hexagonal GeO2, diffusion of O-site Cl via O vacancies, path: the lowest for long-range travel along one line, charge +1 by HSE06 hybrid DFT (remark: not checked against measurements) → migration barrier 3.85 eV
rock-salt MgO, diffusion of Mg-site Al via Mg vacancies, path: the lowest for long-range travel, charge -1 by DFT (PBEsol) (remark: not checked against measurements) → migration barrier 2.20 eV
diffusion of the O vacancy along the (001) twin boundary in monoclinic HfO2, charge +2 by DD-PBE0 (remark: not checked against measurements; no finite-size charge correction) → migration barrier E_m, [100] direction 1.30 eV, migration barrier E_m, [010] direction 1.27 eV, minimum migration barrier over directions, relative to the bulk value 0.43 eV
RuAl in Pm-3m, vacancy-mediated migration of Zn, on Ru's site, paired with a vacancy of Ru by RPBE on r2SCAN geometries (remark: not checked against measurements; an upper bound; activation energies built on it missed their lab check) → 3D migration barrier 2.25 eV, highest saddle-point energy for solute jumps, relative to the most stable solute–vacancy pair 1.74 eV
CoSi2 in Fm-3m, Mo migration by the vacancy mechanism, on Co's site, paired with a vacancy of Co by RPBE on r2SCAN geometries (remark: not checked against measurements; a structure wasn't relaxed in its final electronic state; an upper bound; activation energies built on it missed their lab check) → 3D migration barrier 2.24 eV, highest saddle-point energy for solute jumps, relative to the most stable solute–vacancy pair 1.16 eV
A-La2O3, Sb_i diffusion, path: the lowest for long-range travel within one plane, charge -1 by HSE06 hybrid DFT (remark: not checked against measurements) → migration barrier 0.01 eV, migration volume ΔV_m = ∂E_m/∂P 9.0 Å^3, slope of migration energy vs. tensile biaxial strain in the (001) plane 11 meV/%, (∂E_m/∂ε)_min over orientations, uniaxial stress along [100], tension positive -7 meV/%, (∂E_m/∂ε)_max over orientations, uniaxial stress along [100], tension positive 14 meV/%
body-centered cubic W, diffusion of W-site Ge via W vacancies, path: the lowest for long-range travel by r2SCAN meta-GGA → migration barrier 2.26 eV
diffusion of the Si self-interstitial along the coincidence interface of tetragonal MoSi2(110) with N-terminated wurtzite AlN(000-1), matched at 4:9 surface cells, rotated by 0.1°, AlN strained by -2.8% and -3.1% by r2SCAN meta-GGA (remark: this method missed its lab check; an idealized interface) → migration barrier E_m, [-111] direction 1.52 eV, E_m in the plane, perpendicular to [-111] 1.52 eV, minimum migration barrier over directions, relative to the bulk value 1.10 eV, migration barrier in the easiest direction minus the bulk's, plus the segregation energy -4.51 eV
Pt2Si in I4/mmm, Pt–Si vacancy pair by RPBE (remark: the same calculation in r2SCAN missed its lab check on diffusion in compounds) → migration barrier in the basal plane 0.95 eV, Q⊥c (formation plus migration), stoichiometric crystal at 300 °C 3.01 eV, basal-plane migration barrier relative to the lowest metastable state on the path 0.78 eV
diffusion of the interstitial O in bulk L12 Al3Sc by DFT (PBEsol) (remark: not checked against measurements) → migration energy 0.43 eV
adatom of silicon on the Si-terminated (111) facet of OsSi in the CsCl structure, ideal cut, lowest-energy termination by r2SCAN meta-GGA (remark: this method missed its lab check on pure metals' adatoms; this ideal face wouldn't be stable in equilibrium; uses lower magnetic states in which it wasn't relaxed) → migration barrier 0.62 eV
diffusion of the Ni self-interstitial along the Σ5 (310)[001] symmetric tilt grain boundary in fluorite NiSi2 by RPBE (remark: not checked against measurements; the defect's lowest form includes an antisite, and might come apart) → migration barrier E_m, [1-30] direction 1.30 eV